Computed values

Sr2Pt3SnGe4 in P-4m2 by DFT-r2SCAN -> electrons per atom (filled shells, Pt 5d) 9.1, band centre from the Fermi level (filled shells, Pt 5d) -3.66 eV, electrons per atom (filled shells, Sn 5s) 1.4, band centre from the Fermi level (filled shells, Sn 5s) -7.80 eV, electrons per atom (filled shells, Sn 5p) 2.6, band centre from the Fermi level (filled shells, Sn 5p) -4.23 eV
Y11Sn10 in I4/mmm by DFT-r2SCAN -> electrons per atom (filled shells, Y 4d) 2.0, band centre from the Fermi level (filled shells, Y 4d) -2.07 eV, electrons per atom (filled shells, Sn 5s) 1.4, band centre from the Fermi level (filled shells, Sn 5s) -7.60 eV, electrons per atom (filled shells, Sn 5p) 3.0, band centre from the Fermi level (filled shells, Sn 5p) -2.36 eV
Am(CN2)Cl in P21/m by DFT-r2SCAN -> electrons per atom (filled shells, N 2p) 3.8, band centre from the valence band top (filled shells, N 2p) -4.05 eV, electrons per atom (filled shells, Cl 3p) 5.4, band centre from the valence band top (filled shells, Cl 3p) -3.23 eV
CaCu2Ge2 in I4/mmm by DFT-r2SCAN -> mean Bader charge (Ca) 1.40 e, mean Bader charge (Cu) -0.14 e, mean Bader charge (Ge) -0.56 e
PtAu2In2Bi2 in C2/m by DFT-HSE06 -> calculated band gap with spin-orbit coupling 0.00 eV
BaPdPt2Si2 in P-3m1 by DFT-r2SCAN -> calculated band gap 0.0 eV
Pd4Cu4Au in I4/mmm by DFT-r2SCAN -> electrons per atom (filled shells, Pd 4d) 9.4, band centre from the Fermi level (filled shells, Pd 4d) -2.57 eV, electrons per atom (filled shells, Cu 3d) 9.8, band centre from the Fermi level (filled shells, Cu 3d) -2.35 eV, electrons per atom (filled shells, Au 5d) 9.7, band centre from the Fermi level (filled shells, Au 5d) -4.51 eV
SrY2F8 in P4/mmm by DFT-r2SCAN -> bulk over shear modulus 1.80, longitudinal sound speed 5.55 km/s, transverse sound speed 3.14 km/s, mean sound speed 3.49 km/s, Debye temperature 417 K, minimum lattice thermal conductivity 1.1 W/(m K)